DFT results

When splitting of chemisorbed CH3O into adsorbed HCHO and a hydrogen adatom on Si-terminated NbSi2(10-12) is calculated with r2SCAN+rVV10//rev-vdW-DF2 (remark: not checked against measurements; the surface itself rearranges), the reaction energy for separately adsorbed reactants and products is 0.25 eV.
When a Zn atom (in CH3Zn; bonded to C, and to 2 Ni and Al of the surface) of reacted ZnMe2 (split into CH3Zn (on Al and Ni) and CH3 (on Al and Ni)) on clean (110) surface of NiAl (adsorbed at a surface density of 1.08 × 10¹⁴ per cm²) is calculated with r2SCAN ΔSCF on r2SCAN+rVV10 geometries (remark: its lab check passed, but had no case like this; its calibration, in a metal, may not carry over; other products may be lower), the zinc 2p3/2 electron binding energy below the Fermi level after calibration against a single experimental peak is 1021.29 eV.
When the gas-phase dissociative electron attachment e⁻ + cyclohexene → C6H9⁻ (SMILES [CH]1C=CCCC1) + H is calculated with B2GP-PLYP-D3(BJ)//ωB97X-D3(BJ) (remark: not checked against measurements), the thermochemical threshold Eth(0 K) is 3.28 eV.
We ran r2SCAN-D4//PBE0-D3(BJ) on the gas-phase reaction [Al(iBu)3]2 → 2 Al(iBu)3 and found that its dissociation enthalpy at 298 K is 72.7 kJ mol⁻¹.
When polar orthorhombic Hf0.5Zr0.5O2 (space group 29) with cation-site Cr at 6.25% and compensating O vacancies on 1.56% of the O sublattice (zero stress, single Hf15Zr15Cr2O63 SQS, single domain, axis 1 ∥ long axis, axis 3 ∥ P (fluorite reference)) is calculated with DFT-PBEsol (remark: not checked against measurements), the piezoelectric stress constant e33 is -1.50 C m⁻², the piezoelectric stress constant e31 is -1.24 C m⁻², the piezoelectric stress constant e32 is -1.33 C m⁻², the piezoelectric stress constant e15 is -0.19 C m⁻² and the piezoelectric stress constant e24 is 0.64 C m⁻².
When an In atom (bonded to 4 O and 1 H; to 5 O without the defect; 2.34 Å from the defect) at an O vacancy holding one H (charge +1; as H on metal; the missing O was bonded to 1 In, 1 Ga and 1 Zn; nearest metals Ga at 1.7 Å, Zn at 2.1 Å, In at 2.3 Å, Zn at 2.8 Å and Zn at 3.0 Å) in amorphous InGaZnO4 is calculated with HSE06 on r2SCAN geometries (remark: such values missed their lab check, which had only other elements; a learned potential made the glass; the sign means little, as η is near 1), the ¹¹⁵In quadrupolar coupling constant C_Q is -385 MHz.
When a Zn atom (neighbours O at 1.90, 1.94 and 2.00 Å; H at 1.69 Å; nearest metal Zn at 2.88 Å; 1.69 Å from the defect) at an O vacancy holding one H (charge +1; as H on metal; the missing O was bonded to 3 In and 1 Zn; nearest metals Zn at 1.9 Å, In at 2.2 Å, In at 2.6 Å, In at 2.7 Å and Zn at 2.7 Å) in amorphous indium-zinc oxide (1:1 In:Zn) is calculated with DFT (r2SCAN) (remark: not checked against measurements; a learned potential made the glass; without the cell's charged background, about 0.2 eV higher per unit of positive charge; with the core hole its sign may differ), the initial-state contribution to the Zn 1s binding energy shift from the average over Zn atoms in the defect-free film is 0.62 eV and the defect-induced initial-state shift in the Zn 1s binding energy of the same atom is 0.82 eV.
When the reaction Hf(NH3)CpCl2* → Hf(NH3)CpCl* + Cl* on Hf/N-terminated HfN(100) is calculated with r2SCAN+rVV10//rev-vdW-DF2 (remark: this method puts whole depositions too far uphill; the program warned about an electronic state), the reaction energy for separately adsorbed reactants and products is -0.07 eV.
When the reaction HfCp2Me2 → Hf(C5H5)2Me* + Me* (HfCp2Me2 = bis(cyclopentadienyl)dimethylhafnium) on amorphous WO3 with 4.1 OH per nm² (a model of tungsten's native oxide) (1.46 nm² cell) is calculated with optB88-vdW//r2SCAN+rVV10 (remark: not checked against measurements; one patch of a glass that a learned potential made), the reaction energy to the adsorbed products, relative to the separated reactants is -1.78 eV.
We ran ωB97M-V/SMD//B3LYP-D4 on the third transition state in the aqueous cleavage of the Si-N bond of Si(OH)3-NH2 (a cluster model of silicon nitride) by OH⁻ with N(CH3)4⁺ (3 further explicit waters, etchant at 1 mol/L, its parts already together, associative path; at this point: H transfer) and found that its WBI(Si–N_leaving) is 0.36, its intrinsic atomic orbital (IAO) charge on the Si center is 1.83 e and its partial charge on the leaving nitrogen from intrinsic atomic orbital analysis is -0.76 e.
We ran rev-vdW-DF2 on the elementary step NHNH* + * → NHN* + H* on Ru(10-15) (remark: not checked against measurements) and found that its reaction energy for separately adsorbed reactants and products is -0.47 eV.
When the ionizing electron collision that splits a free TeCl molecule to give Cl + Te⁺ + 2e is calculated with CCSD(T)//ωB97X-D3(BJ) (remark: not checked against measurements), the thermochemical threshold Eth(0 K) is 11.42 eV.